DFT results

Crystal	Symmetry	Functional	Result
InGa3N4	P-43m	PBEsol	longitudinal speed of sound in a polycrystal 6.709 km/s; transverse speed of sound in a polycrystal 3.698 km/s; elastic Debye temperature 531.3 K
thortveitite (Sc2Si2O7)	C2/m	PET-OMAD-S (machine-learned potential)	bulk modulus 164 GPa
FrAgCu2Se2	C2/m	DD-PBE0	theoretical band gap 3.07 eV
Ti3Pt2Ga	P4/mmm	r2SCAN	resistivity from phonons at 300 K (in the basal plane) 33.42 μΩ cm; resistivity from phonons at 300 K (along c) 28.01 μΩ cm; electron-phonon coupling constant λ 0.538; electrons' mean free path at 300 K 3.197 nm
Sc4Pd4AgAu3	Imm2	PET-MAD-S 1.6 (machine-learned potential)	transverse speed of sound in a polycrystal 1.977 km/s; elastic Debye temperature 254.1 K
Al3P2As	Imm2	GFN1-xTB (tight binding)	lowest optical phonon at the zone centre (negative if imaginary) 87.77 cm⁻¹
InAlPSb	R3m	r2SCAN	lowest optical phonon at the zone centre (negative if imaginary) 33.16 cm⁻¹
LaRuRhP2	I-4m2	SevenNet-l3i5 (machine-learned potential)	lowest optical phonon at the zone centre (negative if imaginary) 53.83 cm⁻¹